First-principles data

According to PBE0-D3(BJ)//ωB97X-D3(BJ), dissociative electron capture by gaseous SeH(CF₃) to give Se(CF₃) + H⁻ (remark: not checked against measurements) has a 0 K thermochemical threshold energy of 2.64 eV.
According to PBE0-D3(BJ)//ωB97X-D3(BJ), the gas-phase EI fragmentation pathway OBr₂ + e⁻ → BrO + Br⁺ + 2e⁻ (remark: not checked against measurements) has a 0 K thermochemical threshold energy of 12.95 eV.
At the B2GP-PLYP-D3(BJ)//ωB97X-D3(BJ) level, the gas-phase ion-pair formation e⁻ + ZrMeF → ZrMe⁺ + F⁻ + e⁻ (remark: not checked against measurements; a ground state's spin is unsure) shows a 0 K thermochemical threshold energy of 9.46 eV.
At the CCSD(T)//ωB97X-D3(BJ) level, the gas-phase electron-impact dissociative ionization e + RuCl₂(OH) → RuCl(OH)⁺ + Cl + 2e (remark: not checked against measurements; a ground state's spin is unsure) shows a 0 K thermochemical threshold energy of 11.81 eV.
At the CCSD(T)//ωB97X-D3(BJ) level, the gas-phase dissociative ionization e⁻ + SiH3(OSiMe3) → SiH2(OSiMe3)⁺ + H + 2 e⁻ (remark: not checked against measurements) shows a 0 K thermochemical threshold energy of 10.63 eV.
According to CCSD(T)//ωB97X-D3(BJ), the gas-phase dissociative electron attachment e⁻ + tBuOH → tBu + OH⁻ (parent molecule: tert-butanol) (remark: not checked against measurements) has a 0 K thermochemical threshold energy of 2.30 eV.
At the PBE0-D3(BJ)//ωB97X-D3(BJ) level, the gas-phase DEA reaction FeI₂(CO) + e⁻ → FeI(CO)⁻ + I (remark: not checked against measurements) shows a 0 K thermochemical threshold energy of 0.81 eV.
At the PBE0-D3(BJ)//ωB97X-D3(BJ) level, the gas-phase ion-pair formation e⁻ + MnMe → Mn⁺ + CH3⁻ + e⁻ (remark: not checked against measurements; a ground state's spin is unsure) shows a 0 K thermochemical threshold energy of 8.74 eV.
At the B2GP-PLYP-D3(BJ)//ωB97X-D3(BJ) level, the gas-phase dissociative ionization e⁻ + In(MeCp)Me → InMe + MeCp⁺ + 2 e⁻ (remark: not checked against measurements; a ground state's spin is unsure) shows a 0 K thermochemical threshold energy of 9.07 eV.
According to CCSD(T)//ωB97X-D3(BJ), the gas-phase dissociative electron attachment e⁻ + RuS3 → RuS2⁻ + S (remark: not checked against measurements; some of this molecule's thresholds have a large triples correction; a ground state's spin is unsure) has a 0 K thermochemical threshold energy of 1.63 eV.
At the CCSD(T)//ωB97X-D3(BJ) level, the gas-phase ion-pair formation e⁻ + ZnEtI → ZnI⁻ + C2H5⁺ + e⁻ (remark: not checked against measurements) shows a 0 K thermochemical threshold energy of 8.71 eV.
According to CCSD(T)//ωB97X-D3(BJ), the gas-phase dissociative electron attachment e⁻ + WH6 → WH5⁻ + H (remark: not checked against measurements) has a 0 K thermochemical threshold energy of 1.36 eV.
According to CCSD(T)//ωB97X-D3(BJ), the gas-phase ion-pair formation e⁻ + ZnHEt → ZnH⁻ + C2H5⁺ + e⁻ (remark: not checked against measurements) has a 0 K thermochemical threshold energy of 10.24 eV.
According to r²SCAN-D4//ωB97X-D3(BJ), the gas-phase dissociative electron attachment e⁻ + Sc(MeCp)2 → Sc(MeCp)⁻ + MeCp (remark: not checked against measurements) has a 0 K thermochemical threshold energy of 3.71 eV.
At the PBE0-D3(BJ)//ωB97X-D3(BJ) level, the gas-phase dissociative electron attachment e⁻ + ZnEt(NCO) → Zn(NCO) + C2H5⁻ (remark: not checked against measurements) shows a 0 K thermochemical threshold energy of 3.33 eV.
At the B2GP-PLYP-D3(BJ)//ωB97X-D3(BJ) level, the gas-phase dissociative ionization e⁻ + Ge(O)Me → GeMe + O⁺ + 2 e⁻ (remark: not checked against measurements) shows a 0 K thermochemical threshold energy of 18.28 eV.
At the ωB97M-V//ωB97X-D3(BJ) level, the gas-phase EI fragmentation pathway MoO₂H + e⁻ → Mo(O)H + O⁺ + 2e⁻ (remark: not checked against measurements) shows a 0 K thermochemical threshold energy of 20.07 eV.
According to ωB97M-V//ωB97X-D3(BJ), the gas-phase dissociative ionization e⁻ + InH(NEtMe) → InH + NEtMe⁺ (rearranged) + 2 e⁻ (remark: not checked against measurements) has a 0 K thermochemical threshold energy of 6.24 eV.
At the ωB97M-V//ωB97X-D3(BJ) level, the polar dissociation of an isolated Pt(PF₃)₂ molecule to Pt(PF₃)⁺ and PF₃⁻ by electron impact (remark: not checked against measurements) shows a 0 K thermochemical threshold energy of 10.67 eV.
According to B2GP-PLYP-D3(BJ)//ωB97X-D3(BJ), the gas-phase ion-pair formation e⁻ + Te(vinyl)Cl → Te(vinyl)⁺ + Cl⁻ + e⁻ (remark: not checked against measurements) has a 0 K thermochemical threshold energy of 7.24 eV.
At the PBE0-D3(BJ)//ωB97X-D3(BJ) level, the gas-phase dissociative ionization e⁻ + MoCl3(OEt) → MoCl3⁺ + OEt + 2 e⁻ (remark: not checked against measurements; a structure keeps a stray imaginary mode) shows a 0 K thermochemical threshold energy of 12.16 eV.
According to r²SCAN-D4//ωB97X-D3(BJ), the electron-impact fragmentation of GeHF₂ gas into the cation GeHF⁺ and the atomic anion F⁻ (remark: not checked against measurements) has a 0 K thermochemical threshold energy of 10.37 eV.
According to r²SCAN-D4//ωB97X-D3(BJ), the gas-phase dissociative electron attachment e⁻ + H2NCH2CH2NH2 → NH2CHCH2NH2⁻ + H (parent molecule: ethylenediamine) (remark: not checked against measurements) has a 0 K thermochemical threshold energy of 3.89 eV.
According to ωB97M-V//ωB97X-D3(BJ), the gas-phase dissociative ionization e⁻ + GeF2Br → GeFBr⁺ + F + 2 e⁻ (remark: not checked against measurements) has a 0 K thermochemical threshold energy of 13.41 eV.
At the B2GP-PLYP-D3(BJ)//ωB97X-D3(BJ) level, dissociative electron capture by gaseous InHBr to give InBr + H⁻ (remark: not checked against measurements) shows a 0 K thermochemical threshold energy of 0.15 eV.
At the PBE0-D3(BJ)//ωB97X-D3(BJ) level, the gas-phase DEA reaction CrBr₃ + e⁻ → CrBr₂⁻ + Br (remark: not checked against measurements) shows a 0 K thermochemical threshold energy of -0.45 eV.
At the r²SCAN-D4//ωB97X-D3(BJ) level, the gas-phase dissociative ionization e⁻ + ZnMe(NiPr2) → Zn(NiPr2) + CH3⁺ + 2 e⁻ (remark: not checked against measurements) shows a 0 K thermochemical threshold energy of 13.20 eV.
At the ωB97M-V//ωB97X-D3(BJ) level, the electron-impact fragmentation of OsO₂Cl₂ gas into the cation OsO₂Cl⁺ and the atomic anion Cl⁻ (remark: not checked against measurements) shows a 0 K thermochemical threshold energy of 8.86 eV.
According to PBE0-D3(BJ)//ωB97X-D3(BJ), the gas-phase EI fragmentation pathway BiOCl + e⁻ → BiO + Cl⁺ + 2e⁻ (remark: not checked against measurements) has a 0 K thermochemical threshold energy of 15.89 eV.
At the PBE0-D3(BJ)//ωB97X-D3(BJ) level, the electron-impact fragmentation of SeBr(NH₂) gas into the cation Se(NH₂)⁺ and the atomic anion Br⁻ (remark: not checked against measurements) shows a 0 K thermochemical threshold energy of 7.49 eV.
At the ωB97M-V//ωB97X-D3(BJ) level, dissociative electron capture by gaseous TiF₄(OH₂) to give TiF₃(OH₂) + F⁻ (remark: not checked against measurements) shows a 0 K thermochemical threshold energy of 1.98 eV.
According to B2GP-PLYP-D3(BJ)//ωB97X-D3(BJ), the gas-phase dissociative electron attachment e⁻ + IrH3 → IrH2⁻ + H (remark: not checked against measurements; a ground state's spin is unsure) has a 0 K thermochemical threshold energy of 2.11 eV.